Ru2ScSi2 [I4/mmm] | PBEsol (remark: doubtful: it relaxed to a cell whose proportions differ from the given one's by over 8%) | cell volume per atom 15.5 Å3/atom
2H-copper(I) aluminate [P6_3/mmc], +0.8% biaxial strain in the (10-10) plane | HSEsol | calculated energy band gap 3.50 eV
AgNaO [Cmme] | PBEsol | harmonic average of the effective mass of holes over crystal directions 0.625 m₀ | VRH shear modulus G 23.89 GPa | Young's modulus (Voigt–Reuss–Hill average) 63.20 GPa | ν (Hill average) 0.323 | longitudinal wave velocity of the polycrystalline aggregate 4.124 km s⁻¹
Cu2MgSiS3Se [Cm] | r2SCAN | electron band mass 0.25 m₀